{"formula": "In₀.₆₂₅Al₀.₁₈₇₅Ga₀.₁₈₇₅As/GaSb₀.₆₈₇₅As₀.₃₁₂₅ heterostructure, coherently strained to (001)-oriented InP", "xc": "HSE06 + spin-orbit coupling", "electron barrier from In0.625Al0.1875Ga0.1875As into GaSb0.6875As0.3125 [eV]": 0.452, "hole barrier from In0.625Al0.1875Ga0.1875As into GaSb0.6875As0.3125 [eV]": -0.657, "computed bandgap of In₀.₆₂₅Al₀.₁₈₇₅Ga₀.₁₈₇₅As [eV]": 0.856, "computed bandgap of GaSb0.6875As0.3125 [eV]": 0.652}
{"formula": "Ge₀.₆₅₆₂₅Si₀.₃₄₃₇₅/Ge₀.₃₄₃₇₅Si₀.₆₅₆₂₅ heterostructure, coherently strained to (001)-oriented Si₀.₅Ge₀.₅", "xc": "HSE06 + spin-orbit coupling", "electron barrier from Ge0.65625Si0.34375 into Ge0.34375Si0.65625 [eV]": -0.255, "hole barrier from Ge0.65625Si0.34375 into Ge0.34375Si0.65625 [eV]": 0.260, "computed bandgap of Ge0.65625Si0.34375 [eV]": 0.911, "computed bandgap of Ge0.34375Si0.65625 [eV]": 0.916}
{"formula": "KNbO₃/K₀.₅Na₀.₅Ta₀.₅Sb₀.₅O₃ heterostructure, coherently strained to (001)-oriented K₀.₅Na₀.₅Ta₀.₅Sb₀.₅O₃", "xc": "a dielectric-dependent hybrid + spin-orbit coupling", "remark": "this method failed a lab check: barrier for electrons", "electron barrier from KNbO₃ into K₀.₅Na₀.₅Ta₀.₅Sb₀.₅O₃ [eV]": 1.903}
{"formula": "Ge₀.₉₆₈₇₅Si₀.₀₃₁₂₅/Ge₀.₄₀₆₂₅Si₀.₅₉₃₇₅ heterostructure, coherently strained to (110)-oriented Ge", "xc": "HSE06 + spin-orbit coupling", "electron barrier from Ge0.96875Si0.03125 into Ge0.40625Si0.59375 [eV]": -0.190, "hole barrier from Ge0.96875Si0.03125 into Ge0.40625Si0.59375 [eV]": 0.337, "computed bandgap of Ge0.96875Si0.03125 [eV]": 0.724, "computed bandgap of Ge0.40625Si0.59375 [eV]": 0.870}
{"formula": "GaP/Al₀.₆₂₅Ga₀.₃₇₅As₀.₂₅P₀.₇₅ heterostructure, coherently strained to (001)-oriented GaP", "xc": "HSE06 + spin-orbit coupling", "electron barrier from GaP into Al₀.₆₂₅Ga₀.₃₇₅As₀.₂₅P₀.₇₅ [eV]": -0.383, "hole barrier from GaP into Al₀.₆₂₅Ga₀.₃₇₅As₀.₂₅P₀.₇₅ [eV]": 0.132, "computed bandgap of GaP [eV]": 2.218, "computed bandgap of Al₀.₆₂₅Ga₀.₃₇₅As₀.₂₅P₀.₇₅ [eV]": 1.968}
{"formula": "KNbO₃/CaSnO₃ heterostructure, coherently strained to (001)-oriented KNbO₃", "xc": "a dielectric-dependent hybrid + spin-orbit coupling", "remark": "this method failed a lab check: barrier for electrons", "electron barrier from KNbO₃ into CaSnO₃ [eV]": 1.098}
{"formula": "Ge₀.₄₃₇₅Si₀.₅₆₂₅/Ge₀.₀₆₂₅Si₀.₉₃₇₅ heterostructure, coherently strained to (001)-oriented Si", "xc": "HSE06 + spin-orbit coupling", "electron barrier from Ge0.4375Si0.5625 into Ge0.0625Si0.9375 [eV]": -0.133, "hole barrier from Ge0.4375Si0.5625 into Ge0.0625Si0.9375 [eV]": 0.390, "computed bandgap of Ge0.4375Si0.5625 [eV]": 0.816, "computed bandgap of Ge0.0625Si0.9375 [eV]": 1.073}
{"formula": "Ge/In0.3125Ga0.6875As0.3125P0.6875 on AlAs0.9375P0.0625(110)", "xc": "HSE06 + spin-orbit coupling", "remark": "this method failed a lab check: barrier for electrons", "electron barrier from Ge into In₀.₃₁₂₅Ga₀.₆₈₇₅As₀.₃₁₂₅P₀.₆₈₇₅ [eV]": 0.128}
{"formula": "In₀.₁₈₇₅Al₀.₈₁₂₅As₀.₈₁₂₅P₀.₁₈₇₅/Ga₀.₁₂₅In₀.₈₇₅P heterostructure, coherently strained to (001)-oriented In₀.₃₇₅Ga₀.₆₂₅As", "xc": "HSE06 + spin-orbit coupling", "electron barrier from In0.1875Al0.8125As0.8125P0.1875 into Ga0.125In0.875P [eV]": -0.368, "hole barrier from In0.1875Al0.8125As0.8125P0.1875 into Ga0.125In0.875P [eV]": 0.013, "computed bandgap of In₀.₁₈₇₅Al₀.₈₁₂₅As₀.₈₁₂₅P₀.₁₈₇₅ [eV]": 1.808, "computed bandgap of Ga0.125In0.875P [eV]": 1.453}
{"formula": "Ga₀.₀₆₂₅In₀.₉₃₇₅As/In₀.₆₈₇₅Ga₀.₃₁₂₅As₀.₆₂₅Sb₀.₃₇₅ heterostructure, coherently strained to (001)-oriented GaSb", "xc": "HSE06 + spin-orbit coupling", "electron barrier from Ga0.0625In0.9375As into In0.6875Ga0.3125As0.625Sb0.375 [eV]": 0.222, "hole barrier from Ga0.0625In0.9375As into In0.6875Ga0.3125As0.625Sb0.375 [eV]": -0.302, "computed bandgap of Ga0.0625In0.9375As [eV]": 0.241, "computed bandgap of In₀.₆₈₇₅Ga₀.₃₁₂₅As₀.₆₂₅Sb₀.₃₇₅ [eV]": 0.160}
{"formula": "SrHfO₃/Sr₀.₅Pb₀.₅Sn₀.₅Ti₀.₅O₃ heterostructure, coherently strained to (001)-oriented Sr₀.₅Pb₀.₅Sn₀.₅Ti₀.₅O₃", "xc": "a dielectric-dependent hybrid + spin-orbit coupling", "remark": "this method failed a lab check: barrier for electrons", "electron barrier from SrHfO₃ into Sr₀.₅Pb₀.₅Sn₀.₅Ti₀.₅O₃ [eV]": -1.373}
{"formula": "Al0.375Ga0.625As/GaAs on GaAs(001)", "xc": "HSE06 + spin-orbit coupling", "electron barrier from Al₀.₃₇₅Ga₀.₆₂₅As into GaAs [eV]": -0.292, "hole barrier from Al₀.₃₇₅Ga₀.₆₂₅As into GaAs [eV]": -0.216, "computed bandgap of Al₀.₃₇₅Ga₀.₆₂₅As [eV]": 1.812, "computed bandgap of GaAs [eV]": 1.304}
{"formula": "GaSb₀.₂₅P₀.₇₅/Ga₀.₃₇₅Al₀.₆₂₅As heterostructure, coherently strained to (001)-oriented AlAs₀.₃₁₂₅P₀.₆₈₇₅", "xc": "HSE06 + spin-orbit coupling", "electron barrier from GaSb0.25P0.75 into Ga0.375Al0.625As [eV]": -0.119, "hole barrier from GaSb0.25P0.75 into Ga0.375Al0.625As [eV]": 0.406, "computed bandgap of GaSb0.25P0.75 [eV]": 1.463, "computed bandgap of Ga0.375Al0.625As [eV]": 1.750}
{"formula": "Cd₀.₆₈₇₅Hg₀.₃₁₂₅Te/CdTe heterostructure, coherently strained to (110)-oriented CdTe", "xc": "HSE06 + spin-orbit coupling", "electron barrier from Cd0.6875Hg0.3125Te into CdTe [eV]": 0.404, "hole barrier from Cd0.6875Hg0.3125Te into CdTe [eV]": 0.166, "computed bandgap of Cd0.6875Hg0.3125Te [eV]": 0.696, "computed bandgap of CdTe [eV]": 1.266}
{"formula": "In0.625Ga0.375As0.75Sb0.25/In0.25Al0.75Sb on GaSb(001)", "xc": "HSE06 + spin-orbit coupling", "electron barrier from In₀.₆₂₅Ga₀.₃₇₅As₀.₇₅Sb₀.₂₅ into In₀.₂₅Al₀.₇₅Sb [eV]": 1.262, "hole barrier from In₀.₆₂₅Ga₀.₃₇₅As₀.₇₅Sb₀.₂₅ into In₀.₂₅Al₀.₇₅Sb [eV]": -0.098, "computed bandgap of In₀.₆₂₅Ga₀.₃₇₅As₀.₇₅Sb₀.₂₅ [eV]": 0.098, "computed bandgap of In₀.₂₅Al₀.₇₅Sb [eV]": 1.262}
{"formula": "Cd₀.₃₇₅Mg₀.₆₂₅S₀.₉₃₇₅Te₀.₀₆₂₅/Zn₀.₅Mg₀.₅S₀.₅Se₀.₅ heterostructure, coherently strained to (001)-oriented GaAs", "xc": "HSE06 + spin-orbit coupling", "electron barrier from Cd₀.₃₇₅Mg₀.₆₂₅S₀.₉₃₇₅Te₀.₀₆₂₅ into Zn₀.₅Mg₀.₅S₀.₅Se₀.₅ [eV]": 0.368, "hole barrier from Cd₀.₃₇₅Mg₀.₆₂₅S₀.₉₃₇₅Te₀.₀₆₂₅ into Zn₀.₅Mg₀.₅S₀.₅Se₀.₅ [eV]": 0.104, "computed bandgap of Cd₀.₃₇₅Mg₀.₆₂₅S₀.₉₃₇₅Te₀.₀₆₂₅ [eV]": 2.769, "computed bandgap of Zn₀.₅Mg₀.₅S₀.₅Se₀.₅ [eV]": 3.241}